Q: What does r²SCAN give for the (V_O–V_O) defect complex in zircon-type HfSiO4 (defect charge of -2) (remark: such values missed their lab check)?
A: The initial-state O 1s binding-energy shift from the perfect crystal (one atom 4.2 Å from the defect's centre) is -0.33 eV.